Within DFT (r2SCAN), Ga2Al7 (space group #164) is found to have a volume of 16.3 Å³/atom. Within hybrid DFT (HSE06), MgAs2O6 (space group #136) is found to have a net magnetization of 0.00 μB per atom. Within DFT (r2SCAN), the (010) surface plane of beta-Li3TaO4 is found to have a molecular H2 adsorption energy (DFT, r2SCAN) of -0.07 eV. Na2HgCl4 (space group Fd-3m) was studied in r²SCAN+rVV10, where its K0 equals 30 GPa. Within DFT (r2SCAN), the (111) surface plane of MgRh2IrSnGe (space group #62) is found to have a work function φ of 4.33 eV. Ta2Ni5Pd (space group P4/mmm) was studied in DFT-PBEsol, where its ρ equals 12.69 g/cc, its E_hull (compound itself excluded from the hull) equals 42 meV atom⁻¹ and its electronic DOS g(EF) equals 0.38 per eV per atom. Cs4ZnSe3 (space group #198) was studied in r²SCAN+rVV10, where its ρ equals 4.45 g/cc, its E_hull (compound itself excluded from the hull) equals 22 meV atom⁻¹ and its cohesive energy per atom equals 2.87 eV/atom. Within DFT (r2SCAN), SiO2 (space group #87) is found to have a ρ of 1.71 g/cc, an E_hull (compound itself excluded from the hull) of 21 meV atom⁻¹ and a cohesive energy per atom of 6.45 eV/atom. In the lab, SiO2 (crystalline silica) shows a density of 2.66 g/cm³. In the lab, SiO2 (quartz, P3121) shows a cohesive energy of 434 kcal/mol.